According to r2SCAN+D3(BJ)-ATM, a (010)-oriented Ca2AlSi surface [Amm2] (t_film = 6.6 Å) has a surface energy of 1.09 J/m².